Computed values

Within DFT (r2SCAN), Ca3GeO5 (P63mc) is found to have a calculated least direct gap of 2.86 eV.

spinel CdY₂Se₄ (Fd3̄m) was studied in hybrid DFT (HSE06), where its calculated least direct gap equals 1.49 eV.

Within hybrid DFT (HSE06), 4H-Ge is found to have a calculated least direct gap of 0.61 eV.

Within hybrid DFT (HSE06), WSn₂O₅ (C2/m) is found to have a calculated least direct gap of 3.54 eV.